Simulation summary

BiNb$_2$SbS$_4$ (space group P$\bar{3}$m1, trigonal), +1% (0001) biaxial strain; DFT (r2SCAN) (remark: doubtful); density of states N(E) averaged over approximately E$_F$ ± 0.2 eV 0.194 states/eV per atom
CuIn (space group R$\bar{3}$m, rhombohedral); DFT (r2SCAN); density of states N(E) averaged over approximately E$_F$ ± 0.2 eV 0.396 states/eV per atom; E − E(P4/mmm) 46.94 meV/atom
Mn$_{11}$NiO$_{16}$ (space group P2, monoclinic); DFT (r2SCAN); magnetic moment 0.11 μB/atom
HgZn7Te8 (space group Pm); DFT (PBEsol); computed min. direct gap 0.787 eV